Simulation summary

We ran r2SCAN with HSE06's opening on amorphous SiO2/largely crystalline HfO2 with an oxide layer of 75% Mo and 25% Pb (remark: a learned potential made the glass) and found that its computed energy gap of the slab is 3.222 eV.

We ran r2SCAN with HSE06's opening on amorphous SiO2/largely crystalline HfO2 with an oxide layer of 50% Mo and 50% Tm (remark: a learned potential made the glass; 4f levels left out) and found that its computed energy gap of the slab is 3.313 eV.

When an a-SiO₂/largely crystalline HfO₂ stack with a dipole layer of 50% Al/50% Eu oxide is calculated with r2SCAN with HSE06's opening (remark: a learned potential made the glass; 4f levels left out), the computed energy gap of the slab is 5.041 eV.

We ran r2SCAN with HSE06's opening on an a-SiO₂/largely crystalline HfO₂ stack with a dipole layer of 75% Ge/25% Sc oxide (remark: a learned potential made the glass) and found that its computed energy gap of the slab is 4.826 eV.

We ran r2SCAN with HSE06's opening on amorphous SiO2/largely crystalline HfO2 with an oxide layer of 50% Ce and 50% Dy (remark: a learned potential made the glass; 4f levels left out) and found that its computed energy gap of the slab is 2.758 eV.

When an a-SiO₂/largely crystalline HfO₂ stack with a dipole layer of 50% Ca/50% Ga oxide is calculated with r2SCAN with HSE06's opening (remark: a learned potential made the glass), the computed energy gap of the slab is 4.851 eV.

When SiO₂(amorphous)/HfO₂(largely crystalline) with a layer of ZrO_x containing 10.9×10¹⁴ cations/cm² is calculated with r2SCAN with HSE06's opening (remark: a learned potential made the glass; this method failed its lab check), the computed energy gap of the slab is 5.024 eV.

We ran r2SCAN with HSE06's opening on an a-SiO₂/largely crystalline HfO₂ stack with a dipole layer of 75% In/25% Lu oxide (remark: a learned potential made the glass) and found that its computed energy gap of the slab is 4.009 eV.